DFT results

r2SCAN meta-GGA run on Zr2NbCN (C2, #5) finished: crystallographic density D_x = 7.085 g/cm3, avg. NN distance r_NN = 2.222 Å, lattice parameter along the a axis = 9.731 Å, cell length b = 5.624 Å, c-axis lattice parameter = 6.147 Å, lattice angle β of the conventional cell = 122.9 deg
SevenNet-0 (machine-learned potential) run on Ta3Nb3Pt2 (R32, #155) (remark: without LO-TO splitting) finished: maximum zone-center phonon frequency (no LO-TO splitting) = 199 cm⁻¹
DFT (PBEsol) run on CoGe2 (Fm-3m, #225) finished: V/N = 14.5 Å^3/atom
HSE06+BSE run on AlB2N3 (Cm, #8), 4 GPa finished: electron–hole binding energy of the lowest direct excitonic state = 0.365 eV, E_X (lowest bright state) = 4.223 eV, refractive index at λ = 589 nm from the Bethe–Salpeter equation = 2.305
HSE06 hybrid DFT run on CoAl3 (Cmcm) finished: V/N = 13.4 Å^3/atom
r²SCAN+SOC run on RhPtAl2 (Pmmm, #47) finished: formation energy per atom = -1.06 eV per atom
DFT-LDA run on NaAlS2 (C2) finished: directionally averaged hole effective mass (harmonic mean) = 1.685 m0
HSE03 run on SrHg2O3 (Immm, #71) finished: calculated band gap = 0.00 eV
DFT-LDA run on MoSi2C3 (P63mc) finished: formation energy per atom = 0.11 eV per atom
DFT (PBEsol) run on MgPb4TeS3Se (Cm) finished: directionally averaged hole effective mass (harmonic mean) = 0.228 m0, arithmetic mean of the Voigt and Reuss shear moduli = 27.55 GPa, Hill Young's modulus E_H = 70.11 GPa, highest Γ-point phonon frequency of the simulation cell = 219.5 cm⁻¹, enthalpy of mixing ΔH_mix from the C2/m end members MgPb4S4Se and MgPb4Te4Se = 22.84 meV/atom, ν (Hill average) = 0.273
r2SCAN meta-GGA run on Cs2PdBr4 (I4/mmm, #139), constrained to the Rb2PdBr4 lattice (remark: without LO-TO splitting) finished: maximum zone-center phonon frequency (no LO-TO splitting) = 244 cm⁻¹
DFT (PBEsol) run on GdKO2 (R-3m, #166) finished: magnetic moment = 1.75 Bohr magnetons per atom
SevenNet-0 (machine-learned potential) run on Sn3PO4F3 (R3, #146) finished: formation energy per atom = -2.06 eV per atom
HSE06 hybrid DFT run on TiSi3C4 (P3m1, #156), +2.4% uniaxial deformation along [1-100], cell otherwise fixed finished: calculated band gap = 1.66 eV
r²SCAN+D3(BJ) run on Pd2Tl3 (P-3m1, #164) finished: N(E) within ~0.2 eV of E_F = 0.281 states/eV per atom
DFT (PBEsol) run on NaYS2 (R-3m) finished: static ε_r = 13.2